DFT results

With ωB97M-V//ωB97X-D3(BJ), we obtain for gaseous Hf(OMe)3 (name: trimethoxohafnium) a Hf 6s share of the extra electron's orbital in the relaxed anion of 48 %, a Hf 5d share of the extra electron's orbital in the relaxed anion of 39 %, a share of the extra electron's orbital in the relaxed anion that lies outside the free atoms' occupied shells of 8 % and a root-mean-square radius of the extra electron's orbital in the relaxed anion of 2.5 Å.
Calculations on gaseous HfO(OH)2 (name: dihydroxooxohafnium) with ωB97M-V//ωB97X-D3(BJ) yield a Hf 6s share of the extra electron's orbital in the relaxed anion of 47 %, a Hf 5d share of the extra electron's orbital in the relaxed anion of 27 %, a share of the extra electron's orbital in the relaxed anion that lies outside the free atoms' occupied shells of 22 % and a root-mean-square radius of the extra electron's orbital in the relaxed anion of 2.1 Å.